Task: estimate the r2SCAN result for an In atom (bonded to 5 O; 2.80 Å from the defect) at interstitial H (charge -1; as a hydroxyl; nearest metals Ga at 2.5 Å, Zn at 2.7 Å, In at 2.8 Å, In at 3.1 Å and In at 3.1 Å) in InGaZnO4 in a low-density amorphous state at 4.75 g/cm³ (remark: such values missed their lab check, which had only other elements; a learned potential made the glass; metals trap two of the electrons, and in HSE06 such forms are almost never as stable as charge +1; includes a lasting rearrangement of the glass).
Answer: quadrupole coupling C_Q of ¹¹⁵In -368 MHz and field-gradient asymmetry η 0.35